DFT results

bare Ru(0001) versus 4H-SiC(0001), with one OH on each top Si atom, initial uptake of bis(ethylcyclopentadienyl)ruthenium with no inhibitor, precursor pressure at the surface 10 Pa by transition-state theory on optB88-vdW//r2SCAN+rVV10 (no better than guessing on published processes) (remark: r2SCAN+rVV10 missed its lab check on sticking probabilities; first steps on ideal surfaces, not a film's selectivity; this approach missed its lab check on selectivity; uptake on Ru(0001) may be too high; uptake on hydroxylated SiC may be too high) -> log10 of the uptake rate on Ru(0001) over that on hydroxylated SiC (150 °C) 26.8, log10 of the uptake rate on Ru(0001) over that on hydroxylated SiC (250 °C) 22.9, log10 of the uptake rate on Ru(0001) over that on hydroxylated SiC (350 °C) 20.2